Calculated properties

[ωB97X-D3(BJ)] the gas-phase oxidative addition RhCp + NH3 → RhH(NH2)Cp: Δ‡S at 298 K and 1 bar (singlet PES, referenced to separated reactants) = -141.7 J/(mol K), vibrational zero-point component of Δ‡H on the singlet PES referenced to the separated reactants = -2.4 kJ/mol
[r2SCAN meta-GGA] cubic GaP, B dopant on a P site (BP) (remark: this charge state isn't settled): Bader charge of the B atom in charge state 0 = -0.69 e
[r2SCAN meta-GGA] a-InGaZnO4 at a low density of 5.24 g/cm³, Zn atom (bonded to 4 O; 2.48 Å from the defect) at interstitial H (charge +1; as a hydroxyl; nearest metals Zn at 2.5 Å, Zn at 2.5 Å, In at 2.8 Å, In at 2.8 Å and Ga at 2.9 Å) (remark: not checked against measurements; a learned potential made the glass; includes a lasting rearrangement of the glass; without the cell's charged background, about 0.2 eV higher per unit of positive charge; with the core hole its sign may differ): initial-state chemical shift of the Zn 1s binding energy from its mean in the defect-free film = 0.52 eV, initial-state chemical shift of the Zn 1s XPS binding energy from the same atom's defect-free value = -0.07 eV
[r2SCAN + Landauer transport] fcc Cu(111) / about 10 Å of melt-quenched Ta / fcc Cu(111) junction, most stable of 3 small sampled cells, bottom-to-top order, close-packed rows aligned, the two electrodes aligned (remark: this method missed its lab check on sharp joins of pure metals; a learned potential made the glass; the film is partly ordered): RA product = 2.30 fΩ m², electron reflection coefficient R (mean) = 71.9 %, ballistic Landauer conductance per unit area = 0.3131 ×10¹⁵ S/m²
[HSE06-D3(BJ)//r2SCAN+rVV10] methylated a-SiO2 (SiOCH model) with 2.8 Si-CH3 and 1.4 OH per nm², benzoic acid adsorbed, slab cell with a surface area of 1.45 nm² (remark: not checked against measurements; one patch of a glass that a learned potential made; the slab may have a lower form): molecular adsorption energy (negative if bound) = -0.93 eV
[HISS] N on O's site in amorphous In-Zn oxide (In:Zn = 1:1), at an O site originally bonded to Zn at 1.93 Å, Zn at 1.95 Å, In at 2.05 Å, Zn at 2.18 Å (remark: a learned potential made the glass; not checked against measurements, and a related check on crystals missed; a single hole may be bound too weakly; one site in one model): (+1/0) thermodynamic transition level below the conduction band edge = 0.55 eV, (0/-1) thermodynamic transition level below the conduction band edge = 0.79 eV, (+1/0) thermodynamic transition level above the valence band edge = 2.34 eV, (0/-1) thermodynamic transition level above the valence band edge = 2.10 eV
[r2SCAN+rVV10] monoclinic (P21/c) ZrO2 with Al on 12.5% of the cation sites, Ge on 6.25% of the cation sites and compensating vacancies on 3.12% of the O sites, stress-free, one quasi-random Zr26Al4Ge2O62 cell (remark: not checked against measurements): polycrystalline bulk modulus in the Hill approximation = 184 GPa, G_VRH = 78 GPa
[r2SCAN+rVV10] cluster of 3 titanium atoms on an octahedrally coordinated (1T) HfS2 monolayer, most stable isomer not lying flat on the surface: minimum intra-cluster Ti-Ti bond length = 2.52 angstrom, d_min to surface S = 2.32 angstrom, net atomic charge summed over the cluster, Bader method = 2.05 e, net spin magnetisation of the cluster by Hirshfeld partitioning = 2.6 Bohr magnetons, binding energy of the cluster to the surface, relative to the free cluster in the same frozen geometry (positive if bound) = 6.18 eV
[r2SCAN on r2SCAN+rVV10 geometries] a free-standing (111) film of 5 cation layers cut from polar orthorhombic (Pca21) Hf0.5Zr0.5O2, polar axis c, Hf and Zr in alternate planes, with 1 × (O added as a peroxide) on each face per 45 Å² cell (remark: not checked against measurements; includes the effect of the field from its faces' net charge): surface excess energy per unit area relative to the parent crystal and gaseous O2 at 0 K, averaged over both sides = 1.477 J m⁻², E − E_ref (ref.: bulk monoclinic P21/c with isolated O2 at 0 K) = 473.1 meV per cation, adsorption energy per O atom as peroxide, relative to the bare film and O2 (negative if favorable) = 0.180 eV
[r2SCAN meta-GGA] Ru atom dissolved interstitially in amorphous Zn2SiO4, charge state +2, averaged over the lowest-energy site in each cell (remark: a learned potential made the glass): Ru Bader charge = 1.19 e, net magnetic moment (spin) = 2 Bohr magnetons
[PBEsol ΔSCF on r2SCAN+rVV10 geometries] H–Ge(100)(2×1) with one Ge–H bond per dimer atom, Hf atom (in C6H18HfN3; bonded to 3 N, and to Ge of the surface) of the adsorbed product of the step Ge-H* + Hf(NMe2)4 → Ge-Hf(NMe2)3* + HNMe2, adsorption density 0.78 nm⁻² (remark: not checked against measurements; the product may have lower forms; less sure, as electrons probably drifted into a level that the hole pulls down; less sure for a transition metal in a compound): shift of the Hf 4f7/2 core-electron binding energy (CEBE) from that of Hf bonded to 4 N in an isolated Hf(NMe2)4 molecule = -0.15 eV
[transition-state theory on RPBE//r2SCAN+rVV10] Re(0001) with 5.7 Cl per nm² on its terrace, etch step *ReCl3 + *Cl → ReCl4(g) (the Re is an adatom, and takes Cl from the terrace), 1.05 nm² cell (remark: not checked against measurements; the products lie above the transition state): log10(k [s⁻¹]) of the activated step at 25 °C = 8.8, log10(k [s⁻¹]) of the activated step at 250 °C = 10.4, log10(k [s⁻¹]) of the activated step at 600 °C = 11.3
[r2SCAN meta-GGA] Cu self-diffusion along the Σ5 (001) twist grain boundary in fcc Cu (remark: this method missed its lab check): energy required to form a Cu vacancy = 0.60 eV, Cu self-interstitial atom formation energy = 0.67 eV
[r2SCAN+rVV10] polar orthorhombic (Pca21) ZrO2 with Sc on 6.25% of the cation sites and Ta on 6.25% of the cation sites, stress-free, one quasi-random Zr28Sc2Ta2O64 cell, uniform polarization reversal with oxygen crossing the cation planes, through Pbcm (remark: not checked against measurements): activation barrier for ferroelectric switching = 126.5 meV per formula unit, relative energy of the reversed state (initial state = 0, dopants not redistributed) = 0.3 meV per formula unit, spontaneous polarization P_s (half the switched charge along c) = 67.0 μC/cm2
[HSE06 (partly with r2SCAN force constants) + T-matrix and Boltzmann transport] alpha-Al2O3, Mo dopant on an Al site (MoAl), defects of charge +3, no scattering by free electrons or holes, mean over crystal directions (remark: the same calculation in r2SCAN missed its lab check on dopants that give free carriers; the defect's scattering is probably a little low; may not be converged in the phonon mesh): defect density required to reduce the lattice thermal conductivity by 10% at 300 K = 1.7e+19 per cm³, defect density required to reduce the lattice thermal conductivity by 50% at 300 K = 2.7e+20 per cm³
[rev-vdW-DF2] Si(001)-2×1 surface without adsorbates, band of the bend of SiH bonded to three Si (2 modes per cell) at the reacting site after the step SiHCl3(g) → SiCl3* + H* (at the two atoms of one dimer (bare Si and bare Si)), A_cell = 2.4 nm² (remark: not checked against measurements; the product may have lower forms): infrared intensity per cell for polarization perpendicular to the surface = 2.5 km/mol
[rev-vdW-DF2] SiF(ads) + H(ads) → HF(ads) + Si(ads) on Si-terminated NiSi2(111): length of the breaking F-Si bond in the transition state = 2.01 angstrom, transition-state F–H distance for the bond being formed = 1.16 angstrom, magnitude of the imaginary vibrational wavenumber at the saddle point, slab kept rigid = 934 cm⁻¹, net Bader charge of the adsorbate at the transition state = 0.16 e, ZPE(TS) − ZPE(reactant state) = -0.11 eV
[HISS] an N vacancy near the interface of Si3N4 on the polar faces of GaN, 4.0 Å into the amorphous Si3N4 from interface 2, the N face, (000-1), of GaN against Si3N4, at a site bonded to 3 Si (remark: one site in one model; a metastable level in HSE06; the defect moves or rebonds away from this site; the same calculation in HSE06 missed its lab check): (0/-1) charge transition level above the VBM of GaN = 2.91 eV
[LAK on r2SCAN geometries] In-Ga-Zn oxide (amorphous, 1:1:2 metal atomic ratio), O atom (neighbours Ga at 1.87 Å (which has 3 O), Zn at 1.95 Å (4 O), Zn at 2.07 Å (4 O), In at 2.31 Å (6 O); 3.16 Å from the defect) at an O vacancy (charge +1; the missing O was bonded to 1 Ga and 2 Zn; nearest metals Ga at 1.8 Å, Zn at 2.0 Å, Zn at 2.4 Å, Zn at 3.5 Å and Zn at 3.7 Å) (remark: a learned potential made the glass; this form is never the stable one in HSE06): s-channel spin population in the atom's projector augmented-wave sphere = 0.005 electrons, spin-up minus spin-down p occupancy of the atom's PAW sphere = 0.053 electrons
[r2SCAN-D4//ωB97X-D3(BJ)] reaction NH2OH(g) + e⁻ → HONH⁺(g) + H⁻(g) + e⁻, parent molecule: hydroxylamine (remark: not checked against measurements): thermochemical threshold at 0 K = 12.44 eV
[PBEsol on rescaled r2SCAN geometries] ScAl3 [Pm-3m, No. 221], freestanding 0.72-nm-thick (110)-oriented thin film, 5 atomic layers, Al-terminated on both sides, T = 300 K, transport along [1-10] (remark: not checked against measurements): Sharvin conductance per width G_Sh/W at a Fermi-level offset of -0.2 eV = 5.01 G₀/nm, Sharvin conductance per width G_Sh/W at a Fermi-level offset of -0.1 eV = 5.91 G₀/nm, Sharvin conductance per width G_Sh/W at a Fermi-level offset of +0.1 eV = 6.27 G₀/nm, Sharvin conductance per width G_Sh/W at a Fermi-level offset of +0.2 eV = 6.13 G₀/nm
[harmonic transition-state theory on optB88-vdW//rev-vdW-DF2] reaction NH2* + O* → NH* + OH* on the Ni/Si-terminated NiSi(111) surface (remark: the same calculation in rev-vdW-DF2 missed its lab check on barriers; no saddle was found on the path): log10 of the forward rate coefficient in s⁻¹ per surface site at 200 °C, for unit coverages of the reactants = 5.2, log10 of the forward rate coefficient in s⁻¹ per surface site at 300 °C, for unit coverages of the reactants = 6.4, log10 of the forward rate coefficient in s⁻¹ per surface site at 400 °C, for unit coverages of the reactants = 7.3, log10 of the reverse rate constant in s⁻¹ at 300 °C, per site at unit coverages = 9.5
[HSE06 hybrid DFT] cubic CaF2, Ge dopant on a Ca site (GeCa): d_min(Ge–F), q = -3 = 2.28 angstrom, Ge off-site displacement, q = -3 = 1.06 angstrom, d_min(Ge–F), q = -4 = 2.37 angstrom, Ge off-site displacement, q = -4 = 1.14 angstrom
[r2SCAN on r2SCAN+rVV10 geometries] bare, unpassivated (100) TiN, S atom (bonded to H and C, and to Ti of the surface) of intact adsorbed EtSH, adsorption density 0.86 nm⁻²: Bader effective charge of sulfur in the ground state = -0.06 e, Bader charge on S in the core-hole state, including the charge of the hole = -0.20 e, Bader electrons gained by the adsorbate upon core-hole creation (overestimates the charge transfer) = 0.86
[rev-vdW-DF2] pristine (111) face of Cu2O, ordered monolayer of the thiol C7H8S (R-SH → RS* + H*, R = benzyl, H* on a surface anion) (remark: not checked against measurements; a non-stoichiometric surface may be more stable; a small difference, which magnifies errors; at one density or more, the molecules pull a cation off the surface, and may etch it; at one density or more, includes a rearrangement of the surface): incremental reaction energy per added molecule (3.23 → 4.84 nm⁻², negative if exothermic) = -1.8 eV
[PBEsol + Boltzmann transport with electron-phonon scattering] face-centered cubic Pb (remark: the same calculation in r2SCAN missed its lab check on Hall coefficients for a constant mean free path): ordinary R_H at 295 K (low-field limit, negative if electron-like) = 0.564 ×10⁻¹⁰ m³/C, μ_Hall (T = 295 K, e-ph scattering only) = 5.1 cm²/Vs
[r2SCAN+rVV10] rutile TiO2 with 1 Gd for Ti and 1 F for O in 8 formula units, lowest arrangement found, stress-free, space group P1, the ideal rutile cell's axes a ≤ b (remark: not checked against measurements; the cell is polar, so this may be a frozen ferroelectric's response; undoped rutile TiO2 comes out much too soft; includes local shifts around the defects): ionic polarisation using formal charges = 4.1 μC/cm2
[RPBE ΔSCF on r2SCAN+rVV10 geometries] bare, unpassivated (110) NiAl, Al atom (bonded to 3 N, and to Ni of the surface) of intact adsorbed Al(NMe2)3, adsorption density 1.08 nm⁻² (remark: its lab check passed, but had no case like this; its calibration, in a metal, may not carry over): binding energy E_b of the aluminum 2p3/2 level with respect to the Fermi energy after calibration to one experimental line = 72.96 eV
[r2SCAN meta-GGA] wurtzite-structure AlN with 50% of its cation sites occupied by Lu, σ = 0, monodomain, single SQS configuration, Al24Lu24N48 (remark: not checked against measurements): 33 component of the piezoelectric stress tensor e = 2.62 C m⁻², 31 component of the piezoelectric stress tensor e = -0.65 C m⁻², 15 component of the piezoelectric stress tensor e = -0.13 C m⁻², effective thin-film piezoelectric coefficient e31,f = -2.56 C m⁻²
[RPBE + Boltzmann transport with electron-phonon scattering] YAg [Pm-3m] (remark: the same calculation in r2SCAN missed its lab check): intrinsic (phonon-limited) resistivity ρ at 295 K = 16.4 μΩ·cm, λ_mfp at 295 K, from ρλ/ρ_e-ph = 8.10 nm
[rev-vdW-DF2] CO adsorbate on a bare β-Mo2N(001) slab, molecularly adsorbed at 0.69 per nm² (remark: the surface is metastable, as it has a lower form): shortest bond from adsorbate C to surface Mo = 2.16 angstrom
[HSE06 hybrid DFT] zinc-blende BN, Na in an interstitial position (Na_i), most stable configuration on the diffusion path (remark: not checked against measurements): ΔV_rel (q = +1, E_F = E_V) = 13.0 Å³, relaxation volume in charge state +1 with the Fermi level at the conduction band minimum = 13.5 Å³